CsKEu<sub>2</sub>Bi<sub>2</sub> (P4mm, #99) was studied in r²SCAN+rVV10, where its electron effective mass m* equals 0.75 m₀.
RbTaWO<sub>6</sub> (Ima2, #46) was studied in r²SCAN, where its electron effective mass m* equals 2.00 m₀.
La<sub>4</sub>N<sub>2</sub>Te<sub>3</sub> (C2/m, #12) was studied in r²SCAN+rVV10, where its electron effective mass m* equals 0.51 m₀.
rhodium disulfide (RhS<sub>2</sub>) (Pnma, #62) was studied in r²SCAN, where its electron effective mass m* equals 1.10 m₀.
Within r²SCAN+rVV10, C<sub>10</sub>H<sub>10</sub>MnN<sub>4</sub>O<sub>10</sub> (P2<sub>1</sub>/c, #14) is found to have an electron effective mass m* of 6.10 m₀.
Within r²SCAN+rVV10, trigonal cesium bismuth bromide is found to have an electron effective mass m* of 0.42 m₀.
Ba2BiAt (R-3m) was studied in r²SCAN+rVV10, where its electron effective mass m* equals 0.39 m₀.
Within r²SCAN, EuInGe<sub>2</sub>O<sub>7</sub> (C2, #5) is found to have an electron effective mass m* of 16.00 m₀.
Within r²SCAN, Cd<sub>3</sub>SeF<sub>4</sub> (Cc, #9) is found to have an electron effective mass m* of 0.28 m₀.
cubic cesium europium chloride was studied in r²SCAN+rVV10, where its electron effective mass m* equals 0.41 m₀.
ordered GeTe<sub>0.5</sub>Se<sub>0.5</sub> (R3m, #160) was studied in r²SCAN+rVV10, where its electron effective mass m* equals 0.23 m₀.
Bi<sub>2</sub>CmO<sub>4</sub>Cl (P4/mmm, #123) was studied in r²SCAN, where its electron effective mass m* equals 0.30 m₀.
Ra2 S4 U1 (Pbam) was studied in r²SCAN+rVV10, where its electron effective mass m* equals 3.50 m₀.
C<sub>15</sub>H<sub>16</sub>O<sub>2</sub>S (P-1, #2) was studied in r²SCAN+rVV10, where its electron effective mass m* equals 5.00 m₀.
Within r²SCAN, Zn<sub>4</sub>In<sub>2</sub>O<sub>7</sub> (P6<sub>3</sub>/mmc, #194) is found to have an electron effective mass m* of 0.22 m₀.
Within r²SCAN, monoclinic gallium(III) sulfide (Cc, #9) is found to have an electron effective mass m* of 0.29 m₀.